First-principles data

1. α-AlF3(01-12) with one added AlF3 unit, reaction Al* + 3 F* + Al(CH3)3(g) → AlF2(CH3)(g) + AlF(CH3)2(g) at the added Al atom (originally bonded to 5 F), 1.92 nm² cell: HSE06-D3(BJ)//r2SCAN+rVV10 (remark: r2SCAN+rVV10 missed its lab check on which materials etch) ΔE<sub>overall</sub> per atom removed 2.78 eV
2. Th segregated at the Σ9 (114)[1-10] symmetric tilt grain boundary in fcc Ir, one solute atom per 1.25 nm²: DFT (r2SCAN) (remark: not checked against measurements; the parted cell's thin grains changed as it relaxed) free-surface segregation energy, ΔE<sub>seg</sub>^FS, relative to substitutional solute in bulk Ir, for the lowest-energy site on either fracture surface (negative = segregation favored) -5.26 eV
3. Sn solute at the (10-12)[1-210] STGB in hcp Ru, substituting for Ru, 5.84 solute atoms per nm²: LAK + Landauer transport (remark: the same calculation in r2SCAN missed its lab check on pure metals' clean boundaries; may not be converged) change in specific resistance relative to the clean grain boundary 0.291 fΩ m², resistance-area product 0.841 fΩ m², average reflection probability R 59.5 %, Landauer–Büttiker conductance per unit area 0.7072 ×10¹⁵ S/m²
4. monoclinic hafnium oxide [P2<sub>1</sub>/c], substitutional P impurity at the Hf site (P<sub>Hf</sub>), charge -1, P relaxed off the site, no free-carrier scattering, 1e20 defects/cm³, averaged over directions: r2SCAN + T-matrix and Boltzmann transport (remark: this method missed its lab check on dopants that give free carriers; the host's anharmonic force constants fit less well than usual) phonon thermal conductivity at 300 K with the defect's mass mismatch but unchanged force constants 12.2 W/(m·K)
5. zircon-type ZrSiO<sub>4</sub>, interstitial Mg atom (Mg<sub>i</sub>), in the lowest form on its migration path: DFT (r2SCAN) (remark: not checked against measurements) relaxation volume (charge state +2, electron reservoir at the VBM) 8.7 Å3, Ω<sub>rel</sub> for q = +2 with E<sub>F</sub> at the conduction-band minimum 17.5 Å3
6. amorphous SiO<sub>2</sub> with 4.1 OH/nm², band of the rock of CH3 bonded to N (mixed with the antisymmetric N-C stretch of CH3 bonded to N; the 4th highest in wavenumber of 6 such; one mode per cell) at the reacting site after the step O-H* + SiMe2(NMe2)2 → O-SiMe(NMe2)2* + CH4, 1.5 nm² cell: rev-vdW-DF2 (remark: not checked against measurements; one small patch, and a learned potential made the glass; the product may have lower forms) integrated IR absorption intensity per cell, polarised along the surface normal 0.7 km/mol
7. a-In–Ga–Zn–O with cation ratio In:Ga:Zn = 1:2:1, O atom (bonded to 1 In, 2 Ga and 1 Zn at 1.91 to 2.24 Å), defect-free, quenched sample 3: r2SCAN with semicore states (remark: such values missed their lab check; a learned potential made the glass) C_Q(¹⁷O) -2.91 MHz
8. hydroxylated w-ZnO(0001) with a bridging OH coverage of 5.6 nm⁻², reacted GaMe3 (split into C2H6Ga (on O) and CH3 (on Zn)), coverage 0.92 per nm²: r2SCAN on r2SCAN+rVV10 geometries (remark: the slab has an unscreened polarization field; other products may be lower) ΔE<sub>vac</sub> (adsorbate-covered minus adsorbate-free surface) 1.06 eV
9. alpha-calcium fluoride, substitutional B impurity at the F site (B<sub>F</sub>): hybrid DFT (HSE06) (remark: a charge may not be stable) emission bandwidth at 300 K for hole capture by a center of charge +1 1.11 eV
10. neutral Fe atom interacting with a neutral Re atom in vacuum, lowest electronic state found, relative to the separate atoms: scalar-relativistic CCSD(T) (remark: not checked against measurements) pair potential V(r) at r = 0.3 Å 10660.6 eV, pair potential V(r) at r = 0.35 Å 7059.9 eV
11. S vacancy near the a-HfO<sub>2</sub>/monolayer-MoS<sub>2</sub> interface, 1.5 Å into the monolayer MoS2 from interface 2, at a site bonded to 3 Mo: r2SCAN+rVV10 (remark: one site in one model; one charge is only metastable; a broken-symmetry spin state; the same calculation in HSE06 missed its lab check) E<sub>t</sub> − E<sub>V</sub> (-1/-2, ML MoS<sub>2</sub>) 1.82 eV
12. bromellite (beryllium oxide), substitutional Mg impurity at the Be site (Mg<sub>Be</sub>), neutral, 1e20 defects/cm³, averaged over directions: HSE06 (partly with r2SCAN force constants) + T-matrix and Boltzmann transport (remark: the same calculation in r2SCAN missed its lab check) lattice contribution to the thermal conductivity at 200 K 302 W/(m·K), lattice contribution to the thermal conductivity at 400 K 166 W/(m·K), lattice contribution to the thermal conductivity at 600 K 114 W/(m·K)
13. CHC adlayer on Al-terminated Al<sub>3</sub>Ti(110), 1.4 nm² cell: RPBE//rev-vdW-DF2 (remark: not checked against measurements; the surface itself rearranges) ΔE<sub>f</sub> per adsorbate at 4.3 nm^-2 vs. CH<sub>4</sub>(g) and H<sub>2</sub>(g), mean 3.60 eV, ΔE<sub>f</sub> per adsorbate at 5.0 nm^-2 vs. CH<sub>4</sub>(g) and H<sub>2</sub>(g), mean 3.60 eV, ΔE<sub>f</sub> per adsorbate at 5.7 nm^-2 vs. CH<sub>4</sub>(g) and H<sub>2</sub>(g), mean 3.70 eV, ΔE<sub>f</sub> per adsorbate at 7.1 nm^-2 vs. CH<sub>4</sub>(g) and H<sub>2</sub>(g), mean 3.80 eV
14. a free-standing (10-10) film of 8 cation layers cut from α (corundum, R-3c) Al2O3, indexed on a 4.8 × 4.8 × 13.0 Å cell, 2×1 cell, bare, doped with 1 Y for Al per 123 Å² cell, dopants in the middle layers: PBEsol on r2SCAN+rVV10 geometries (remark: not checked against measurements) solution energy (taking up bixbyite Y2O3 and giving off corundum) 1.492 eV per Y, absolute value of the change in the vacuum potential jump on dopant incorporation 0.03 eV
15. a-In–Ga–Zn–O with cation ratio In:Ga:Zn = 2:1:2, Ga atom (bonded to 6 O; 3.96 Å from the defect) at an O vacancy (charge 0; the missing O was bonded to 1 In and 2 Ga; nearest metals Ga at 1.2 Å, In at 1.9 Å, Ga at 2.1 Å, Ga at 3.3 Å and Zn at 3.4 Å): DFT (r2SCAN) (remark: not checked against measurements; a learned potential made the glass; it may ionize in a larger cell; with the core hole its sign may differ) ΔE<sub>B</sub>(Ga 1s, initial state) with respect to the pristine-film Ga average -0.01 eV, initial-state gallium 1s core-electron binding energy minus that of the same atom without the defect 0.09 eV
16. W_Mo in MoSi<sub>2</sub>(112) (tetragonal, Si-terminated, site depth 3.1 Å): RPBE on rescaled rev-vdW-DF2 geometries (remark: the same calculation in rev-vdW-DF2 missed its lab check on pure metals) energy to replace one molybdenum atom with tungsten using the elemental solids as reservoirs 0.48 eV, ΔE<sub>seg</sub> (this site minus the equivalent site at 5.0 Å depth) 0.01 eV